Simulation summary

With r2SCAN+rVV10, we obtain for the Bi(0001)–MgWO4(−111) (wolframite structure) interface an interfacial separation of 2.25 Å.